Calculated properties

## cotunnite-type BaBrCl
HSE06 results
calculated VBM–CBM gap: 5.6 eV

## YPd2Ge2 (I4/mmm)
r2SCAN results
calculated VBM–CBM gap: 0.0 eV

## LiYS2 (R-3m)
r2SCAN results
effective mass of electrons: 0.49 m₀

## ZrV2H3 (P4/nmm)
r2SCAN results
ρ_calc: 5.73 g/cm³
E_hull (compound itself excluded from the hull): 50 meV/atom
cohesive energy of the solid: 4.03 eV atom⁻¹
DOS at the Fermi level: 0.38 per eV per atom

## AgTaO3 (R-3c)
HSE06 results
calculated E_g^dir: 3.54 eV

## ordered K0.5Na0.5BO2 (R3)
HSE06 results
calculated VBM–CBM gap: 6.0 eV

## Sr2AtIF2 (P4mm)
r2SCAN+rVV10 results
ρ_calc: 5.58 g/cm³
E_hull (compound itself excluded from the hull): 1 meV/atom

## BaPtP2 (Cmcm)
r2SCAN+rVV10 results
calculated VBM–CBM gap: 0.0 eV

## BaCu3InS4 (Ama2)
HSE06 results
V/N: 21 Å³ per atom

## ordered Ba0.5Sr0.5TiO3 (Cm)
HSE06 results
calculated VBM–CBM gap: 3.8 eV
experimental value: Ba0.5Sr0.5TiO3 (alloy, Pm-3m): optical gap = 3.2 eV (film, spin-coated at 8000 rpm on Si(100), annealed 850 C, reflectance Tauc plot)

## Al2SnS4 (I4)
r2SCAN+rVV10 results
net magnetization: 0.0 μB/atom

## Ba2ZnTeO6 (Fm-3m)
r2SCAN results
low-frequency dielectric constant: 18

## Rb6O2Te (P-31m)
r2SCAN+rVV10 results
ρ_calc: 3.30 g/cm³
cohesive energy of the solid: 2.58 eV atom⁻¹

## ordered ScSe0.75S0.25 (R-3m)
r2SCAN results
E_f: -1.9 eV atom⁻¹

## Ca2CdIn (Fm-3m)
r2SCAN results
net magnetization: 0.0 μB/atom

## KTi2As2H (P4/mmm)
r2SCAN+rVV10 results
calculated VBM–CBM gap: 0.0 eV